Relaxed structures from a DFT study of Ag on Si's site in SiO2 (P3221)

They can include metastable forms and reference structures, such as a clean host or a free molecule. Learned potentials proposed many of the starting structures, and made any amorphous part.

A periodic cell (AgO96Si47, charge -3), relaxed in HSE06:
144
Lattice="-12.2981 4.2602 0 -2.4596 -12.7805 0 7.3788 4.2602 10.8321" pbc="T T T"
Si -3.628 -6.281 0.021
O -11.406 -5.929 0.027
Si -8.533 2.235 0.018
Si -8.616 -6.239 0.097
Si -1.246 -2.002 0.065
O -4.502 -10.138 0.228
O -7.098 -6.033 0.643
O -2.189 -5.993 0.677
O -9.617 -1.75 0.688
O -4.674 -1.732 0.705
O -7.071 2.423 0.65
O -12.06 2.469 0.663
O -12.071 -2.573 1.106
O -7.143 -2.496 1.107
O -9.574 1.746 1.145
O -4.653 -6.734 1.168
O -2.269 -2.613 1.153
O -4.541 1.787 1.161
O -9.532 -6.65 1.337
O -13.047 -6.456 1.529
Ag -3.077 -11.07 1.648
Si -11.206 -6.449 1.662
Si -6.116 -6.554 1.804
Si -1.207 -6.577 1.824
Si -8.569 -2.251 1.805
Si -5.996 1.97 1.78
Si -11.014 2.05 1.81
Si -3.691 -2.319 1.859
O -4.266 -3.762 2.337
O -1.757 -0.079 2.264
O -6.635 -7.936 2.421
O -6.533 0.59 2.449
O -11.301 -7.889 2.509
O -1.797 -7.9 2.467
O -9.062 -3.615 2.48
O 0.802 -3.586 2.496
O -11.097 -5.25 2.798
O -8.447 -1.118 2.944
O 1.434 -1.057 2.912
O -6.068 -5.483 3.023
O -1.017 -5.43 2.95
O -6.01 3.07 2.963
O -3.728 -1.406 3.182
O -3.679 -9.717 3.378
Si -10.073 -4.29 3.547
Si -2.631 -0.202 3.53
Si -7.508 -8.589 3.598
Si -5.134 -4.298 3.582
Si -0.132 -4.27 3.612
Si -7.491 0 3.599
Si -9.903 4.328 3.571
Si -2.703 -8.571 3.681
O -3.516 1.035 4.149
O -6.07 -3.137 4.198
O -8.435 1.133 4.244
O -8.418 -7.482 4.327
O -3.501 -7.269 4.296
O -1.102 -3.172 4.265
O -10.912 -3.127 4.296
O 1.467 1.185 4.261
O -9.156 -5.006 4.673
O -4.097 3.555 4.722
O -1.56 -9.004 4.807
O 0.822 -4.878 4.764
O -4.18 -4.806 4.78
O -6.611 -0.651 4.786
O -9.074 3.614 4.779
O -1.812 -0.698 4.876
Si -3.582 2.143 5.3
Si -8.558 -6.305 5.402
Si 1.301 -6.26 5.436
Si -3.631 -6.18 5.43
Si -6.097 -2.052 5.391
Si -1.21 -2.058 5.43
Si -8.569 2.237 5.415
Si 1.331 2.343 5.368
O -7.128 -5.966 6.077
O -2.193 -5.905 6.096
O -9.556 -1.762 6.109
O -4.656 -1.847 6.066
O 0.247 -1.796 6.066
O -2.216 2.398 6.102
O -7.139 2.459 6.112
O 2.784 2.526 6.061
O -4.663 1.685 6.44
O -7.116 -2.58 6.529
O 2.693 -2.552 6.541
O 0.321 1.819 6.526
O 0.262 -6.69 6.589
O -4.65 -6.648 6.601
O -2.179 -2.642 6.585
O -7.077 6.01 6.595
Si -6.108 -6.43 7.242
Si -1.192 -6.443 7.232
Si -8.527 -2.271 7.247
Si -3.609 -2.27 7.216
Si 1.259 -2.267 7.223
Si -6.044 1.981 7.196
Si -1.128 1.996 7.195
Si 3.763 2.019 7.223
O 3.22 -7.876 7.925
O -1.697 -7.836 7.861
O 0.711 -3.593 7.94
O -6.521 0.643 7.945
O -1.537 0.632 7.935
O 3.254 0.633 7.867
O -4.129 4.978 7.925
O -4.142 -3.587 7.96
O -3.468 -1.047 8.244
O 3.952 -5.379 8.34
O 1.377 -1.108 8.335
O -5.932 3.154 8.302
O -1.08 3.158 8.324
O -6.049 -5.305 8.396
O -1.177 -5.328 8.385
O 3.817 3.133 8.375
Si -2.544 0.007 9.034
Si 2.321 -0.001 9.015
Si -5.079 4.298 9.04
Si -0.155 4.277 9.001
Si 2.242 -8.485 9.071
Si -5.086 -4.22 9.097
Si -0.254 -4.212 9.092
Si -7.461 -0.018 9.093
O 1.226 -7.391 9.64
O -3.504 1.163 9.632
O -1.207 -3.083 9.733
O 3.879 -3.14 9.703
O 1.407 1.141 9.682
O -6.04 5.39 9.717
O -1.105 5.382 9.68
O -6.005 -3.091 9.777
O 0.776 3.63 10.148
O -4.144 -4.91 10.208
O 0.612 -4.878 10.235
O 3.243 -0.66 10.152
O -6.481 -0.595 10.235
O -1.614 -0.579 10.204
O -4.169 3.626 10.194
O 5.62 3.602 10.194
Si 1.398 -6.206 10.796
Si -5.647 -1.859 10.791
Si -3.664 2.233 10.824
Si 1.292 2.267 10.829
